{"formula": "orthorhombic Pca2_1 ZrO2 with La and Sc on 6.25% and 6.25% of the cation sites and compensating V_O on 3.12% of the O sites", "case": "fully relaxed, single Zr28La2Sc2O62 SQS", "xc": "HSE06 on r2SCAN+rVV10 geometries", "remark": "not checked against measurements; a more distorted form of the stress-free polar phase is lower", "calculated band gap (counting any defect levels) [eV]": 4.9}
{"formula": "orthorhombic (oIII, Pca2_1) HfO2 with 3.12% of its oxygen sites left vacant without charge compensation", "case": "(111) film strained +2% biaxially, Hf32O62 model cell, polarization reversed uniformly by way of the tetragonal structure", "xc": "HSE06 on r2SCAN+rVV10 geometries", "remark": "the tetragonal structure is distorted", "calculated band gap (at the transition state) [eV]": 2.3}